AlMo₃V₃ (P1̄) | MACE-MPA-0 (machine-learned potential) | min. optical phonon freq. at Γ (imag. as negative): 150.0 cm^-1